{"formula": "KLiCu2Cl4", "sg": "I222", "xc": "rev-vdW-DF2", "remark": "doubtful: the result may owe much to the strain of another method's geometry", "calculated electronic band gap [eV]": 2.06}
{"formula": "CaPb3Ag4Bi4", "sg": "Cm", "xc": "PBEsol", "calculated electronic band gap [eV]": 0.00}
{"formula": "orthorhombic Nb5Si3", "sg": "Fmmm", "case": "Zn_Nb defect (site 3 of 3), site fraction 1/20", "xc": "r2SCAN+SOC", "electronic density of states near the Fermi level (within about 0.4 eV) [states/eV per atom]": 0.367}
{"formula": "BaNiGa2", "sg": "R-3m", "case": "(11-20) surface, 4.1 Å film", "xc": "PBEsol", "electronic density of states near the Fermi level (within about 0.2 eV) [states/eV per atom]": 0.939}